[v2-sregTM] AlInSe3, As at the Se position (next to 3 Al) in a sheet, 8.33% As doping (remark: doubtful: the moment doesn't fit the electron count, so bands are partly filled on this k-mesh): computed widest gap near the Fermi level = 1.816 eV, computed gap between filled and empty levels = 0.000 eV
[CAM-B3LYP] RbFeGaF6 [P312], neutral F vacancy, 27-atom cell: computed widest gap near the Fermi level = 3.097 eV, computed gap between filled and empty levels = 2.659 eV, net spin moment of the cell = 11 μB, largest spin moment on one atom = 3.530 μB